Task: estimate the optB88-vdW//rev-vdW-DF2 result for the decomposition of surface-bound RhCl(PF₃)₂ to surface-bound Rh(PF₃)₂ and Cl on Rh(211) with 7.9 coadsorbed O atoms per nm² (in-plane cell area 1.78 nm²) (remark: the same calculation in rev-vdW-DF2 missed its lab check on clean surfaces' barriers; the surface itself rearranges; the layer rearranges into a higher form than its reference, and a lower one may exist; it may split as it lands; the barrier may be far too high, as the path may not begin at the reactant's lowest pose; the saddle has no imaginary mode on a rigid slab).
Answer: barrier height from the adsorbed reactant to the transition state 0.60 eV

Task: estimate the optB88-vdW//rev-vdW-DF2 result for the reaction Ir(acac)3* → Ir(CH3C(O)CC(CH3)O)(acac)2* + H* on Ir(111) precovered with 11.2 Al per nm² (1.61 nm² cell, acac: acetylacetonate) (remark: the same calculation in rev-vdW-DF2 missed its lab check on clean surfaces' barriers; the surface itself rearranges; the layer rearranges into a higher form than its reference, and a lower one may exist; the search may have missed a lower arrangement of the layer).
Answer: barrier height from the adsorbed reactant to the transition state 1.33 eV

Task: estimate the r2SCAN+rVV10//rev-vdW-DF2 result for H loss from adsorbed Si₃H₈ to give SiH₃SiH₂SiH₂* and H* on the Ni/Si termination of NiSi(111) after preadsorption of 8.6 CO/nm² (in-plane cell area 1.16 nm²) (remark: the same calculation in rev-vdW-DF2 missed its lab check on clean surfaces' barriers; the surface itself rearranges; the layer rearranges into a higher form than its reference, and a lower one may exist; the saddle is mainly another motion than the bond's breaking).
Answer: barrier height from the adsorbed reactant to the transition state 1.22 eV, reverse activation barrier from the separately adsorbed products 1.66 eV and transition-state energy relative to the gas-phase reactant 0.77 eV

Q: What does r2SCAN+rVV10//rev-vdW-DF2 give for the reaction CH₃OH* → CH₃O* + H* on Ru(0001) precovered with 1.3 DMBD per nm² (1.59 nm² cell, dmbd: 2,3-dimethylbutadiene) (remark: the same calculation in rev-vdW-DF2 missed its lab check on clean surfaces' barriers)?
A: The barrier height from the adsorbed reactant to the transition state is 0.61 eV and the reverse activation barrier from the separately adsorbed products is 1.32 eV.

Q: What does RPBE//rev-vdW-DF2 give for the decomposition of SiBrCl₃* into SiBrCl₂* and Cl* over Si/Ti-terminated TiSi₂(131) in the C54 phase (lattice constants ordered a < b < c) (remark: the reactant is unbound in this method, so this means little)?
A: The barrier height from the adsorbed reactant to the transition state is 0.03 eV.

Q: What does rev-vdW-DF2 give for the decomposition of surface-bound MoOCl₄ to surface-bound MoCl₄ and O on Mo(110) with 14.3 coadsorbed Zn atoms per nm² (in-plane cell area 1.12 nm²) (remark: this method missed its lab check on clean surfaces' barriers; only an estimate, as no saddle converged)?
A: The barrier height from the adsorbed reactant to the transition state is 1.62 eV and the transition-state energy relative to the gas-phase reactant is -0.86 eV.

Task: estimate the r2SCAN+rVV10//rev-vdW-DF2 result for the reaction HCN* → CN* + H* on Al/Co-terminated CoAl(110) precovered with 14.3 Al per nm² (0.91 nm² cell) (remark: the same calculation in rev-vdW-DF2 missed its lab check on clean surfaces' barriers; the slab's lower magnetic state isn't used).
Answer: barrier height from the adsorbed reactant to the transition state 1.39 eV, reverse activation barrier from the separately adsorbed products 1.49 eV, transition-state energy relative to the gas-phase reactant -0.27 eV and transition-state energy relative to that on the clean surface, both referenced to the gas phase 1.35 eV

Task: estimate the RPBE//rev-vdW-DF2 result for adsorbed CCHCHCHCHCC splitting into adsorbed CHCHCHC and CHCC on θ-CuAl₂(101) (Al/Cu-terminated) (remark: the surface itself rearranges; the barrier may be far too high, as the path may not begin at the reactant's lowest pose).
Answer: barrier height from the adsorbed reactant to the transition state 1.70 eV

Task: estimate the rev-vdW-DF2 result for WF₆(ads) → WF₅(ads) + F(ads) on Si-terminated tetragonal WSi₂(112), CH₃-precovered at 4.8 nm⁻² (in-plane cell area 1.24 nm²) (remark: this method missed its lab check on clean surfaces' barriers; the layer rearranges into a higher form than its reference, and a lower one may exist; DFT didn't follow the whole path).
Answer: barrier height from the adsorbed reactant to the transition state 1.75 eV and transition-state energy relative to the gas-phase reactant 1.27 eV

Q: What does optB88-vdW//rev-vdW-DF2 give for CH₃CH(a) → CH₃C(a) + H(a) on RuAl(110)-Al/Ru (remark: the same calculation in rev-vdW-DF2 missed its lab check; the saddle is mainly another motion than the bond's breaking)?
A: The barrier height from the adsorbed reactant to the transition state is 0.12 eV.

Q: What does RPBE//rev-vdW-DF2 give for Ni(CO)₃* dissociation to Ni(CO)₂* + CO* on NiAl(100)-Al?
A: The barrier height from the adsorbed reactant to the transition state is 0.00 eV.

Task: estimate the rev-vdW-DF2 result for the reaction PH* → H* + P* on Al-terminated Ni2Al3(10-11) (remark: this method missed its lab check).
Answer: barrier height from the adsorbed reactant to the transition state 0.28 eV

Q: What does optB88-vdW//rev-vdW-DF2 give for the reaction SiF3N(CH3)2* → N(CH3)2* + SiF3* on Co/Si-terminated CoSi2(110) (remark: the same calculation in rev-vdW-DF2 missed its lab check; a lower path, on which other bonds change too, may exist)?
A: The barrier height from the adsorbed reactant to the transition state is 0.76 eV and the transition-state energy relative to the gas-phase reactant is 0.07 eV.

Task: estimate the r2SCAN+rVV10//rev-vdW-DF2 result for SiH₄(ads) → SiH₃(ads) + H(ads) on Si-terminated tetragonal MoSi₂(112), (CH₃)₃CN-precovered at 2.4 nm⁻² (in-plane cell area 1.65 nm²) (remark: the same calculation in rev-vdW-DF2 missed its lab check on clean surfaces' barriers).
Answer: barrier height from the adsorbed reactant to the transition state 1.01 eV, reverse activation barrier from the separately adsorbed products 2.01 eV and transition-state energy relative to the gas-phase reactant 0.75 eV

Q: What does rev-vdW-DF2 give for bond scission Si₃H₈* → SiH₃SiHSiH₃* + H* on Ru/Si-terminated CsCl-structure RuSi(110) bearing 2.1 coadsorbed trimethylenemethane per nm² (0.97 nm² cell, tmm: trimethylenemethane) (remark: this method missed its lab check on clean surfaces' barriers; an adsorbate has partly split; it may split as it lands; the barrier may be far too high, as the path may not begin at the reactant's lowest pose)?
A: The barrier height from the adsorbed reactant to the transition state is 1.31 eV.

Task: estimate the rev-vdW-DF2 result for the elementary step SiH₃Cl* → SiH₂Cl* + H* on Mo₃Si(110) (Si termination) with PF₃ pre-adsorbed at 3.7 per nm² (in-plane cell area 1.35 nm²) (remark: this method missed its lab check on clean surfaces' barriers; the layer rearranges into a higher form than its reference, and a lower one may exist).
Answer: barrier height from the adsorbed reactant to the transition state 0.25 eV, reverse activation barrier from the separately adsorbed products 0.36 eV, transition-state energy relative to the gas-phase reactant -0.65 eV and transition-state energy relative to that on the clean surface, both referenced to the gas phase 0.75 eV